| Compound | Symmetry | Case | Method | Result |
|---|---|---|---|---|
| Ti8O13 | R-3 | - | r2SCAN+U | volume 12.1 Å³/atom |
| Zr6N | P-3m1 | (10-19) surface | DFT-r2SCAN | surface energy 1.97 J/m2 |
| LiNbO3-type TiMgO3 | - | neutral O vacancy defect | DFT-r2SCAN | change of the net moment by a vacancy 0.00 μB |
| Cd2Si2As3P | C2, #5 | - | DFT-HSE06 | calculated least direct gap 1.72 eV; calculated band gap with spin-orbit coupling 1.69 eV |
| In3CuSb2Te2 | Cmm2, #35 | - | DFT-HSE06 | calculated least direct gap 0.57 eV; calculated band gap with spin-orbit coupling 0.42 eV |
| barium silver telluride Ba2Ag2Te3 | C2/m, #12 | - | r2SCAN+rVV10 | density 6.09 g/cm³; cohesive energy 3.85 eV/atom |
| lithium magnesium niobium oxide LiMgNbO4 | P4_322, #95 | - | DFT-r2SCAN | bulk modulus 117 GPa |
| calcium bismuth selenide Ca2Bi2Se5 | Pnma, #62 | - | r2SCAN+rVV10 | volume 27.3 Å³/atom |
| lithium cadmium antimonide Li2CdSb | Fm-3m, #225 | (111) face | r2SCAN+rVV10 | surface energy 0.50 J/m2 |
| KCuZrTe3 | Cmcm | - | DFT-HSE06 | calculated band gap 0.18 eV |
| AlTaO4 | C2/m | - | DFT-r2SCAN | depth of the self-trapped hole's level 2.07 eV; hole self-trapping energy 0.71 eV |
| Co2RuPb3 | Pmma | - | DFT-r2SCAN | volume 20.4 Å³/atom |
| potassium cadmium bromide KCdBr3 | C2/c, #15 | (10-1) face | r2SCAN+rVV10 | adsorption energy of CO by the try's functional -0.249 eV |
| manganese scandium oxide Mn2ScO4 | Imma, #74 | - | DFT-r2SCAN | shear modulus 53 GPa; Young's modulus 142 GPa |
| titanium molybdenum germanide Ti4MoGe3 | I4/mcm, #140 | - | DFT-r2SCAN | net moment 0.00 μB/atom |
| Th2C2Se | C2/c | - | DFT-r2SCAN | bulk modulus 102 GPa |